First-principles data

Crystal; Space group; System; Method; Remark; Result
3C-silicon carbide; F-43m; Sb_Si defect; DFT-HSE06; further charges may be stable; donor ionization energy (+1/0) 0.04 eV
monoclinic tungstic oxide; P2_1/c; V_O defect, site 4e at 0.22 0.04 0.51; r²SCAN with HSE06 band edges; further charges may be stable; "E_CBM - E(+2/+1) 0.02 eV; E(+1/0) - E_VBM 2.90 eV; donor ionization energy (+1/0) 0.00 eV"